Simulation summary

Crystal  Symmetry  Method  Remark  Highest zone-center phonon frequency [cm-1]
ordered Mg₀.₂Zn₀.₈Te  I4̄  HSEsol  without LO-TO splitting  259